Simulation summary

With r²SCAN, we obtain for Mg substituting for Al at the Σ3 (111)[1-10] symmetric tilt grain boundary in CsCl-type IrAl (substituting on the most open Al site, one solute atom per 0.62 nm²) (remark: not checked against measurements) a segregation energy from a substitutional site in bulk IrAl (negative if bound) of -0.08 eV.